Calculated properties

1. Nb_4 cluster on monolayer WS$_{2}$, best structure from the search, no reaction with the substrate: r²SCAN+rVV10 (remark: this method missed its lab check; the intact adatom is only metastable) binding energy per atom against isolated adatoms (positive if bound) 1.97 eV, energy to detach one atom as an isolated adatom 2.77 eV
2. zb-AlN:Mg,Mo with Mg on 37.5% and Mo on 12.5% of cation sites, fully relaxed Al$_{24}$Mg$_{18}$Mo$_{6}$N$_{48}$ supercell, one special quasi-random structure: r²SCAN+rVV10 effective coordination number of N 3.6, mean bond length of N 1.930 Å
3. pristine (001) facet of m-HfO$_{2}$, C atom (in C3H9Si; bonded to 3 H and Si; C-Si 1.88 Å) of reacted SiHMe3 (split into C3H9Si (on Hf and O) and H (on Hf)), adsorption density 0.95 nm⁻²: HSE06 ΔSCF on r²SCAN+rVV10 geometries (remark: its lab check passed, but had no case like this; the surface is metastable, as it has a lower form; other products may be lower) core-level C 1s binding energy (from the vacuum level of the adsorbate-free surface, calibrated to one measured line) 290.01 eV
4. β-Si$_{3}$N$_{4}$(10$\bar{1}$0) with NH$_{2}$ and NH coverages of 4.5 and 4.5 nm⁻², band of the Si-N stretch of NH2 bonded to Hf and Si (mixed with the rock of NH2 bonded to Hf and Si; one mode per cell) at the reacting site after the step N-H* + HfCl4 → N-HfCl3* + HCl, A$_{cell}$ = 1.3 nm²: r²SCAN+rVV10 (remark: not checked against measurements; the product may have lower forms) infrared intensity (per cell, field normal to the surface) 4.1 km/mol
5. single Cu adatom on Al(111) with Ru in a quarter of its top layer: r²SCAN+rVV10 (remark: this method missed its lab check on metal adatoms; the adatom is metastable, as it's lower once it enters or rearranges the surface; the adatom is partly embedded, or the surface buckles under it; the added element's arrangement is assumed) adsorption energy from the free atom (negative if bound) -3.709 eV
6. aqueous [CeBr(H2O)8]³⁺, tricapped trigonal prismatic, singlet: ωB97M-V/SMD//B3LYP-D4 with no outer waters Wiberg bond order from Ce to Br 1.03, lowest Wiberg bond order from Ce to water 0.39, highest Wiberg bond order from Ce to water 0.46
7. Cd1 Mg3 Te4 in P$\bar{4}$3m, no. 215, Ag interstitial defect (Ag$_{i}$), ordered alloy: G0W0@r²SCAN + r²SCAN+rVV10 relaxation energies (remark: a lower state may be missing; the guest may have taken a host atom's site; spin-orbit coupling matters here, and is left out; less sure for a partly filled d or f shell; the host's gap may be too narrow; not converged with the cell's size; not checked against measurements) transition level above valence band (+1/-1) 2.78 eV
8. (0001)-oriented α-quartz SiO$_{2}$ with 2 F in place of each of 3.5 O atoms per nm² of its originally bare, siloxane-bridged surface, reaction O(surface) + 2 HF(g) → 2 F(surface) + H2O(g), A = 1.44 nm² per surface cell: r²SCAN+rVV10 (remark: not checked against measurements; a rebuilt layer, which a real surface needn't reach) mean reaction energy (from 2.8 per nm² up to this coverage) -1.66 eV
9. pristine AlN (10$\bar{1}$0) facet, Zn atom (in C2H5Zn; bonded to C, and to N of the surface) of the adsorbed product of the step ZnEt2 → ZnEt* + Et*, adsorption density 1.08 nm⁻²: PBEsol ΔSCF on r²SCAN+rVV10 geometries (remark: not checked against measurements; the product may have lower forms) core-level Zn 2p3/2 binding-energy shift (relative to Zn bonded to 2 C in gaseous ZnEt2) -0.93 eV
10. 4H-silicon carbide, C-Cl pair (CSi–ClC), 4H polytype, charge 0, Cs symmetry, atom: the defect's C, with 3 C as neighbours: r2SCAN single-atom (Einstein) wavenumber (stiffest axis, with all other atoms held) 736 cm-1, single-atom (Einstein) wavenumber (middle axis, with all other atoms held) 728 cm-1, single-atom (Einstein) wavenumber (softest axis, with all other atoms held) 514 cm-1
11. step CH$_{3}$CH(CH$_{3}$)OH* → CH$_{3}$CH(CH$_{3}$)O* + H* on DMPD-precovered Ru(0001) (1.3 DMPD/nm²), 1.59 nm² cell, dmpd: 2,4-dimethylpentadienyl: harmonic transition-state theory on RPBE//rev-vdW-DF2 (remark: any barrier to entering the layer is left out; may be too fast, as any rise to the separated fragments isn't counted) log10 of the reaction probability per collision from the gas (300 °C, if the layer doesn't block it) -10.1
12. diamond(100)-(2×1), with one H on each dimer atom, after replacing 7.9 H per nm² by Cl, A = 1.01 nm² per surface cell: RPBE//r²SCAN+rVV10 (remark: r2SCAN+rVV10 missed its lab check on level shifts) shift of the vacuum level from the unmodified surface (against the potential deep in the slab) 2.13 eV
13. alpha-aluminum oxide, Cl-La pair (ClO–LaAl), charge 0, spin 1/2, about C1 symmetry, nucleus: Al with 6 O at 1.85 to 2.11 Å, 2.95 Å from the atom with the most spin: PBEsol on HSE06 geometries (remark: this charge is never the stable one; the isotropic part lacks core polarization) isotropic ²⁷Al hyperfine coupling a 445 MHz, axial ²⁷Al hyperfine coupling b (A∥ = a + 2b) 9.29 MHz
14. amorphous In-Ga oxide (In:Ga = 1:5), O atom (bonded to 1 In and 3 Ga; 2.73 Å from the defect) at an O vacancy holding two H (charge +2; as one H on metal and a hydroxyl; the missing O was bonded to 3 Ga; nearest metals Ga at 1.9 Å, Ga at 2.2 Å, Ga at 2.3 Å, In at 3.5 Å and Ga at 3.7 Å): r2SCAN (remark: not checked against measurements; a learned potential made the glass; without the cell's charged background, about 0.2 eV higher per unit of positive charge; with the core hole its sign may differ) initial-state O 1s binding-energy shift (relative to its element's mean in the defect-free film) 0.51 eV, initial-state O 1s binding-energy shift (relative to the same atom without the defect) 0.23 eV
15. (111) SrO/BaO superlattice in the rock-salt structure, period of 2 + 2 cation planes, relaxed to zero stress, R$\bar{3}$m, pseudocubic frame with a ≤ b ≤ c: PBEsol (remark: the same calculation in r2SCAN+rVV10 missed its lab check) soft-mode frequency along a 136 cm-1, soft-mode frequency along b 136 cm-1, soft-mode frequency along c 136 cm-1, soft-mode share of the ionic permittivity along a 0.57, soft-mode share of the ionic permittivity along b 0.57, soft-mode share of the ionic permittivity along c 0.57
16. clean GaAs (111)A substrate with the (2×2) surface structure, reaction GaCl3(g) → GaCl2* + Cl* (dissociative adsorption; GaCl2 goes to the As atom and Cl to the Ga atom) at two bonded surface atoms (bare Ga and bare As), lateral cell area of 1.66 nm²: HSE06-D3(BJ)//r²SCAN+rVV10 (remark: not checked against measurements) adsorption energy before reaction (negative if bound) -2.02 eV, reaction energy (from the separated reactants to the product, at the best site found) -0.11 eV